{"compound": "InSc2Hf", "space_group": "P4/mmm", "method": "DFT-r2SCAN", "resistivity from phonons at 300 K (in the basal plane) [μΩ cm]": 34.65, "resistivity from phonons at 300 K (along c) [μΩ cm]": 79.74, "electron-phonon coupling constant λ": 0.497, "electrons' mean free path at 300 K [nm]": 3.638}
{"compound": "Sc2TeSe", "space_group": "P-6m2", "method": "DFT-PBEsol", "volume [Å³/atom]": 22.1}